DFT-PBE predicts that GaAlO3 (gallium aluminum oxide) (R3, no. 146) has a ΔHf of -2.40 eV atom⁻¹.